DFT results

| formula | system | theory | remark | result |
|---|---|---|---|---|
| a-SiO2 with a surface OH coverage of 4.1 per nm² | (2,4-dimethylpentadienyl)(ethylcyclopentadienyl)ruthenium adsorbed on a full inhibitor layer of bis(dimethylamino)dimethylsilane (bound by SiMe2(NMe2)2 + H* → SiC4H12N* + C2H7N; 2.1 per nm²), less one molecule per cell,, surface cell area 1.45 nm² | transition-state theory on ωB97M-V//r2SCAN+rVV10 | not checked against measurements; one patch of a glass that a learned potential made; the reference layer relaxed to a lower form; the slab has a lower form; with estimated vibrations | Arrhenius activation energy of molecular desorption at 250 °C 0.89 eV; log10 of the molecular desorption rate constant in s⁻¹ at 150 °C 8.3; log10 of the molecular desorption rate constant in s⁻¹ at 250 °C 10.3; log10 of the molecular desorption rate constant in s⁻¹ at 350 °C 11.7 |
| a-HfO2 with a surface OH coverage of 6.7 per nm² | HfCl4 adsorbed on a full inhibitor layer of (dimethylamino)trimethylsilane (bound by SiMe3(NMe2) + H* → SiC3H9* + C2H7N; 2.5 per nm²), less one molecule per cell,, surface cell area 1.19 nm² | transition-state theory on optB88-vdW//r2SCAN+rVV10 | not checked against measurements; one patch of a glass that a learned potential made; with estimated vibrations | Arrhenius activation energy of molecular desorption at 250 °C 2.36 eV; log10 of the molecular desorption rate constant in s⁻¹ at 150 °C -9.9; log10 of the molecular desorption rate constant in s⁻¹ at 250 °C -4.5; log10 of the molecular desorption rate constant in s⁻¹ at 350 °C -0.9 |
| clean W(110) surface | MoOCl4 adsorbed on a full inhibitor layer of pyridine (bound by pyridine → C5H4N* + ½ H2; 4.7 per nm²), less one molecule per cell,, surface cell area 1.48 nm² | transition-state theory on rev-vdW-DF2//r2SCAN+rVV10 | not checked against measurements; the inhibitors move aside, over an unknown barrier; with estimated vibrations | Arrhenius activation energy of molecular desorption at 400 °C 2.19 eV; log10 of the molecular desorption rate constant in s⁻¹ at 250 °C -3.1; log10 of the molecular desorption rate constant in s⁻¹ at 400 °C 1.6; log10 of the molecular desorption rate constant in s⁻¹ at 550 °C 4.5 |
| a-TiO2 with a surface OH coverage of 4.1 per nm² | MoO2Cl2 adsorbed on a full inhibitor layer of bis(dimethylamino)dimethylsilane (bound by SiMe2(NMe2)2 + H* → SiC4H12N* + C2H7N; 2.0 per nm²), surface cell area 1.46 nm² | transition-state theory on optB88-vdW//r2SCAN+rVV10 | not checked against measurements; one patch of a glass that a learned potential made; with estimated vibrations | Arrhenius activation energy of molecular desorption at 400 °C 1.17 eV; log10 of the molecular desorption rate constant in s⁻¹ at 250 °C 5.8; log10 of the molecular desorption rate constant in s⁻¹ at 400 °C 8.4; log10 of the molecular desorption rate constant in s⁻¹ at 550 °C 10.0 |
| a-Al2O3 with a surface OH coverage of 7.2 per nm² | bis(cyclopentadienyl)dihydridomolybdenum adsorbed on a full inhibitor layer of acetylacetone (enol) (bound by Hacac + OH* → C5H7O2* + H2O; 3.6 per nm²), surface cell area 1.11 nm² | transition-state theory on HSE06-D3(BJ)//r2SCAN+rVV10 | not checked against measurements; one patch of a glass that a learned potential made; the slab has a lower form; with estimated vibrations | Arrhenius activation energy of molecular desorption at 250 °C 0.55 eV; log10 of the molecular desorption rate constant in s⁻¹ at 150 °C 10.4; log10 of the molecular desorption rate constant in s⁻¹ at 250 °C 11.7; log10 of the molecular desorption rate constant in s⁻¹ at 350 °C 12.5 |
| m-ZrO2(-111) hydroxylated with 4.5 bridging OH nm⁻² | tetrakis(dimethylamido)hafnium adsorbed on a full inhibitor layer of aniline (bound by aniline + OH* → C6H6N* + H2O; 2.3 per nm²), surface cell area 1.33 nm² | transition-state theory on optB88-vdW//r2SCAN+rVV10 | not checked against measurements; it binds more strongly between the inhibitors; rates may be too high at low temperature; with estimated vibrations | Arrhenius activation energy of molecular desorption at 250 °C 1.12 eV; log10 of the molecular desorption rate constant in s⁻¹ at 150 °C 5.7; log10 of the molecular desorption rate constant in s⁻¹ at 250 °C 8.3; log10 of the molecular desorption rate constant in s⁻¹ at 350 °C 10.0 |
| clean Cu(111) surface | (cyclopentadienyl)tris(dimethylamido)hafnium adsorbed on a full inhibitor layer of pyridine (bound by pyridine → C5H4N* + ½ H2; 4.7 per nm²), less one molecule per cell,, surface cell area 1.48 nm² | transition-state theory on r2SCAN+rVV10 | not checked against measurements; with estimated vibrations | Arrhenius activation energy of molecular desorption at 250 °C 0.81 eV; log10 of the pre-exponential for desorption of the adsorbed molecule without reaction, in s⁻¹, at 250 °C 19.1; log10 of the molecular desorption rate constant in s⁻¹ at 150 °C 9.4; log10 of the molecular desorption rate constant in s⁻¹ at 250 °C 11.3; log10 of the molecular desorption rate constant in s⁻¹ at 350 °C 12.6 |
| bare Ru(0001) | (benzene)(1,3-cyclohexadiene)ruthenium adsorbed on a full inhibitor layer of butanethiol (bound by BuSH → C4H9S* + ½ H2; 5.7 per nm²), less one molecule per cell,, 1.57 nm² cell | transition-state theory on r2SCAN+rVV10 | not checked against measurements; with estimated vibrations | Arrhenius activation energy of molecular desorption at 250 °C 0.55 eV; log10 of the pre-exponential for desorption of the adsorbed molecule without reaction, in s⁻¹, at 250 °C 17.9; log10 of the molecular desorption rate constant in s⁻¹ at 150 °C 11.4; log10 of the molecular desorption rate constant in s⁻¹ at 250 °C 12.6 |